Calculated properties

ferroelectric Pca2_1 Hf0.5Zr0.5O2(001) film sandwiched between Mo(110) electrodes under short-circuit conditions, 8 cation planes thick, ordered alloy, bcc Mo strained to fit the film, abrupt single-domain model, polarization counted from cubic fluorite, with 1/2 N added for each outermost cation at its top interface, polarized toward the top interface, at the interface that the polarization points away from / r²SCAN+rVV10 (remark: not checked against measurements) / areal density of contacts from the film's Zr to the electrode's Mo: 13.9 per nm² / shortest length of contacts from the film's Zr to the electrode's Mo: 2.94 Å / mean length of contacts from the film's Zr to the electrode's Mo: 3.41 Å